Computed values

## L12 Ni₃Sn, point defect Ti_Sn, 12.5% Ti
HISS results
density of states N(E) averaged over approximately EF ± 0.4 eV: 0.327 states/eV per atom

## tetragonal YB₄ (P4/mbm, #127)
DFT-LDA results
density of states N(E) averaged over approximately EF ± 0.4 eV: 0.113 states/eV per atom

## Pt6SnPb (P4/mmm)
r2SCAN meta-GGA results
volumetric mass density: 18.50 g cm⁻³
average distance from each atom to its closest neighbor: 2.842 Å
average distance from Sn to its 12 nearest neighbors: 2.853 Å
average distance from Pb to its 12 nearest neighbors: 2.895 Å

## (001) orthorhombic Pb₂CdTe₃ surface (Immm, #71), 19.9 Å film
HISS results
ionization potential: 4.89 eV